## Fr2LiCrCl6 in P-3m1
r2SCAN+U+rVV10 results
valence-band separation Ev1 − Ev2 within the VBM spin channel: 0.00 eV

## K2ZnNiF6 in Fm-3m
r2SCAN+U results
valence-band separation Ev1 − Ev2 within the VBM spin channel: 0.42 eV

## Rb2CaNpTe4 in P2/m
r2SCAN+rVV10 results
valence-band separation Ev1 − Ev2 within the VBM spin channel: 0.20 eV

## SrMnS2 in P2_1/c
DFT-r2SCAN results
valence-band separation Ev1 − Ev2 within the VBM spin channel: 0.00 eV

## Bi2FeGaO6 in P2_1/c
r2SCAN+U results
valence-band separation Ev1 − Ev2 within the VBM spin channel: 0.00 eV

## La3MnAlSe7 in P63
r2SCAN+rVV10 results
valence-band separation Ev1 − Ev2 within the VBM spin channel: 0.00 eV

## PdTeO4 in P21/c
DFT-r2SCAN results
valence-band separation Ev1 − Ev2 within the VBM spin channel: 0.00 eV

## K2CeDySe4 in P2/m
r2SCAN+rVV10 results
valence-band separation Ev1 − Ev2 within the VBM spin channel: 1.49 eV
absolute VBM↑–VBM↓ separation: 1.50 eV

## RbMnScSe3 in Cmcm
r2SCAN+rVV10 results
valence-band separation Ev1 − Ev2 within the VBM spin channel: 0.00 eV

## Na2TlPuCl6 in R3
r2SCAN+rVV10 results
valence-band separation Ev1 − Ev2 within the VBM spin channel: 0.18 eV
absolute VBM↑–VBM↓ separation: 1.62 eV

## Sr2Cr2OSe2F2 in I4/mmm
DFT-r2SCAN results
valence-band separation Ev1 − Ev2 within the VBM spin channel: 0.97 eV

## Ac2Cu2O5 in C2/m
DFT-r2SCAN results
valence-band separation Ev1 − Ev2 within the VBM spin channel: 0.00 eV